Calculated properties

Crystal	System	Functional	Remark	Result
wurtzite CoO(0001) with 5.7 bridging OH per nm² (a model of cobalt's native oxide)	reaction O-H* + Ru(EtCp)2 → O-Ru(EtCp)* + EtCpH (Ru(EtCp)2 = bis(ethylcyclopentadienyl)ruthenium) at a full inhibitor layer of acetylacetone (enol) (bound by Hacac + OH* → C5H7O2* + H2O; 2.8 per nm²), 1.40 nm² cell	optB88-vdW//r2SCAN+rVV10	not checked against measurements; other bonds change too; this method nearly closes the oxide's gap	ΔE_rxn (separated reactants → adsorbed products) 2.32 eV; overall reaction energy, separated reactants to separated products 2.09 eV
the reaction Ru(dmbd)(CO)3* → Ru(dmbd)(CO)2* + CO* on Ru(0001)	dmbd: 2,3-dimethylbutadiene	rev-vdW-DF2	this method puts whole depositions too far uphill; a ligand is bound by another atom than usual	reaction energy E_rxn, non-interacting separate adsorbates -0.43 eV
amorphous SiO2 surface bearing 4.1 OH groups per nm²	reaction O-H* + O-Zr(NEtMe)3* → (O)2Zr(NEtMe)2* + HNEtMe (later ligand exchange; following O-H* + Zr(NEtMe)4 → O-Zr(NEtMe)3* + HNEtMe; the grafted Zr is bonded to one O of the surface), cell cross-section 1.45 nm² parallel to the surface	RPBE//r2SCAN+rVV10	not checked against measurements; one patch of a glass that a learned potential made	energy change of reaction to the separated products at the most favorable site identified -0.76 eV
reaction Al(CH3CH(CH2)CH3)(iPr-amd)* → Al(iPr-amd)* + CH3CH(CH2)CH3* on Al/Ni-terminated NiAl(110)	iPr-amd: N,N'-diisopropylacetamidinate	RPBE//rev-vdW-DF2	this method puts whole depositions too far uphill	reaction energy E_rxn, non-interacting separate adsorbates -0.09 eV